Calculated properties

Calculations on Ca4P2Se (space group Fd-3m) with r2SCAN+rVV10 yield an average Bader charge of Ca of 1.45 e, an average Bader charge of P of -2.11 e and an average Bader charge of Se of -1.57 e.
With r2SCAN, we obtain for InGa2Al2 (space group P4/mbm) an average Bader charge of In of 0.11 e, an average Bader charge of Ga of -0.64 e and an average Bader charge of Al of 0.58 e.
With r2SCAN, we obtain for ZrRhPd (space group #65) an average Bader charge of Zr of 1.69 e, an average Bader charge of Rh of -1.08 e and an average Bader charge of Pd of -0.62 e.
With r2SCAN, we obtain for ScRuSn4 (space group I4/mcm) an average Bader charge of Sc of 1.47 e, an average Bader charge of Ru of -0.93 e and an average Bader charge of Sn of -0.13 e.
With r2SCAN+rVV10, we obtain for ZnIn2Te2Se2 (space group P1) an average Bader charge of Zn of 0.69 e, an average Bader charge of In of 0.96 e, an average Bader charge of Te of -0.53 e and an average Bader charge of Se of -0.78 e.
Calculations on RaPbF$_6$ (space group #148) with r2SCAN yield an average Bader charge of Ra of 1.81 e, an average Bader charge of Pb of 2.49 e and an average Bader charge of F of -0.72 e.
With r2SCAN, we obtain for Ca$_2$IrGa$_2$ (space group #15) an average Bader charge of Ca of 1.35 e, an average Bader charge of Ir of -1.90 e and an average Bader charge of Ga of -0.40 e.
With r2SCAN, we obtain for BaMnRhAs$_2$ (space group #119) an average Bader charge of Ba of 1.32 e, an average Bader charge of Mn of 0.82 e, an average Bader charge of Rh of -0.42 e and an average Bader charge of As of -0.86 e.
With r2SCAN, we obtain for MgNi2Si (space group Pnma) an average Bader charge of Mg of 1.62 e, an average Bader charge of Ni of -0.74 e and an average Bader charge of Si of -0.15 e.
Calculations on Zr$_3$NiIrPtAl$_3$ (space group #174) with r2SCAN yield an average Bader charge of Zr of 1.66 e, an average Bader charge of Ni of -3.00 e, an average Bader charge of Ir of -3.04 e, an average Bader charge of Pt of -2.77 e and an average Bader charge of Al of 1.28 e.
Calculations on YPtAu$_2$ (space group #119) with r2SCAN yield an average Bader charge of Y of 1.82 e, an average Bader charge of Pt of -0.72 e and an average Bader charge of Au of -0.55 e.
With r2SCAN, we obtain for Cs$_3$Hg$_2$F$_9$ (space group #164) an average Bader charge of Cs of 0.93 e, an average Bader charge of Hg of 1.54 e and an average Bader charge of F of -0.65 e.